Computed values

Calculations on defect complex of an oxygen vacancy and an added nitrogen atom near the a-Al2O3/a-InGaZnO4 heterointerface (2.5 Å from interface 2 on the amorphous InGaZnO4 side) with HISS (remark: one site in one model; not checked against measurements) yield a N binding energy at fixed charge state q = 0 (free-atom reference, positive = bound) of 3.60 eV.
With DFT (r2SCAN), we obtain for defect complex of an oxygen vacancy and an added nitrogen atom near the a-Al2O3/a-InGa3Zn2O8 heterointerface (1.1 Å from interface 1 on the amorphous InGa3Zn2O8 side) (remark: one site in one model; a lower structure may be missing; includes a wider rearrangement of the stack; an unsure charge correction; its depth differs with its charge; not checked against measurements) an energy released on binding a free N atom, with the Fermi level at the valence-band maximum of amorphous InGa3Zn2O8 of 4.06 eV.
Calculations on an O vacancy with added N near the interface of amorphous SiO2 on amorphous InGaZnO4 (0.3 Å into the amorphous SiO2 from interface 1) with HISS (remark: one site in one model; a nearby site is lower; a lower state of another sort isn't counted; the passivant doesn't stay bonded at the defect; includes a wider rearrangement of the stack; an unsure charge correction; its depth differs with its charge; not checked against measurements) yield an energy released on binding a free N atom, with the Fermi level at the valence-band maximum of amorphous InGaZnO4 of 6.37 eV.
Calculations on defect complex of an oxygen vacancy and an added nitrogen atom near the a-HfO2/a-InGa3Zn2O8 heterointerface (1.0 Å from interface 1 on the amorphous HfO2 side) with hybrid DFT (HSE06) (remark: one site in one model; not checked against measurements) yield a N binding energy at fixed charge state q = 0 (free-atom reference, positive = bound) of 5.96 eV.